DFT (r2SCAN) predicts that monoclinic Pa2CoS6 (P2_1/c) has an atomic volume of 19.6 Å³/atom.
DFT (r2SCAN) predicts that orthorhombic Pd5IrZr6 (Immm) has an average atomic basin volume of zirconium from Bader analysis of 14.3 Å³, an average atomic basin volume of iridium from Bader analysis of 26.0 Å³ and an average atomic basin volume of palladium from Bader analysis of 22.1 Å³.
DFT (r2SCAN) predicts that cubic NiCaBa3 (Pm-3m) has a free-carrier plasma energy without interband screening of 2.61 eV, a lowest-energy plasmon of 6.52 eV, a localised surface plasmon Q factor (−ε1/ε2) for 633 nm light of 0.68, a percentage of solar radiation absorbed by an opaque slab of 41 %, a daylight transmittance of a 10 nm film of 42 % and an interband ε2 averaged over 800–2500 nm of 27.
DFT (r2SCAN) gives PbTaF7 (P21/m) an average net Bader charge per Pb atom of 1.72 e, an average net Bader charge per Ta atom of 3.29 e and an average net Bader charge per F atom of -0.72 e.